DFT results

Formula; Symmetry; System; Method; Computed energy gap [eV]; experiment
Cs2KSnOF5; I4mm; -2.4% uniaxial strain along [110], other dimensions held; HSE12; 5.28; -
Ca₂Pt₂Pd₂P₃; I-4m2; -; HSE12s; 0.00; -
Ca₂Rh; I4/mcm; -; optB88-vdW; 0.00; -
ZrPd₂Cu; I4/mmm; -4.5% biaxial strain in the (110) plane; LDA; 0.00; -
Hf₃VCo₂Ge₃; Amm2; -; HSE12s+SOC; 0.00; -
C8H18N2O4; C2/m; at 1.5 GPa; HSE12; 7.19; -
In3AlO6; R3; at 9 GPa; PBE0@PBE; 4.34; -
Gd₂Rh₃Al; R-3m; -; PBEsol+U+SOC; 0.00; -
C₃H₅N₃O₈; Cmc2₁; at 8 GPa; HISS; 6.31; -
beta1-Ni₃Si; -; +2% biaxial strain in the (110) plane; r2SCAN; 0.00; unstrained Ni3Si (Pm-3m): band gap = 0 eV (metallic, no gap)
fcc Mo; -; -; HSE06; 0.00; Mo (Im-3m): band gap = 0 eV (a metal, no gap)
AsO; C2/c; at 3 GPa; rMS-RPBEl; 1.49; -